Co$_{3}$O$_{8}$Rb$_{8}$ (space group C2/m) was studied in r2SCAN+U, where its avg. Bader charge (Rb) equals 0.83 e, its avg. Bader charge (Co) equals 1.12 e and its avg. Bader charge (O) equals -1.25 e.